## Nb2GaC MAX phase (P63/mmc), As substituting for Ga, 1 in 8
HSE06 results
remark: doubtful
substitution energy E_sub: 0.10 eV

## Ag2CdGeS4 (Pmn21), W substituting for Ag, 1 in 8
PBEsol results
calculated E_LUMO − E_HOMO: 0.000 eV

## Ir8Co (I4/mmm)
r2SCAN+rVV10 results
density of electronic states g(E) within roughly 0.2 eV on either side of the Fermi level: 0.959 states/eV per atom

## MgZn5O6 (Pm), neutral interstitial F atom, 24-atom supercell
SCAN+rVV10 results
calculated largest energy gap near the Fermi level: 1.594 eV
calculated E_LUMO − E_HOMO: 0.000 eV

## Rh4Pt5Zn(101) surface (P4/mmm), 10.8 Å thick film
WC results
remark: doubtful: it includes the strain energy of another functional's geometry
surface energy per unit area: 2.52 J m⁻²

## Hf4Co7Ge6 (Im-3m), substitutional Cd on the Ge site, x_Cd = 8.33%
r2SCAN results
density of electronic states g(E) within roughly 0.4 eV on either side of the Fermi level: 0.379 states/eV per atom

## Sc4FeTe (C2/c), (001) surface, 10.1 Å film
PBEsol results
calculated band gap: 0.00 eV

## Zr4Ta2Si3C2 (C2)
AM05 results
density of electronic states g(E) within roughly 0.4 eV on either side of the Fermi level: 0.416 states/eV per atom

## Nb6NiCu (I4/mmm)
HSE06 results
density of electronic states g(E) within roughly 0.4 eV on either side of the Fermi level: 0.741 states/eV per atom

## V6Cr7 (R-3m), substitutional Mo on the vanadium site (15-fold site), substituted fraction x = 1/24
r2SCAN results
density of electronic states g(E) within roughly 0.4 eV on either side of the Fermi level: 0.974 states/eV per atom

## Cu3AsS4 (P-43m), Cd substituting for Cu, 1 in 12
PET-OMat-S (machine-learned potential) results
substitution energy E_sub: -0.20 eV

## BaSnBi2 (Cmcm)
PBEsol results
remark: without LO-TO splitting
ω_max(Γ): 115 cm-1